CdSnSb2 (P3m1, no. 156) | PBE+rVV10L | DOS within ~0.2 eV of EF: 0.282 states/eV per atom
InVO3 (R3c, no. 161), -3.6% uniaxial strain along [0001] | revPBE | DOS within ~0.2 eV of EF: 0.578 states/eV per atom | spin polarization near the Fermi level: 95.90 % | largest on-site spin moment: 1.740 μB
MgLu (Pm-3m, no. 221), on the lattice of MgDy | PBE | DOS within ~0.2 eV of EF: 1.016 states/eV per atom | mean carrier speed at the Fermi energy: 4.391 10⁵ m/s
PtCo3SiS2 (R-3m, no. 166), at 15 GPa | PBE | DOS within ~0.2 eV of EF: 0.813 states/eV per atom | spin polarization near the Fermi level: 13.94 % | largest on-site spin moment: 0.543 μB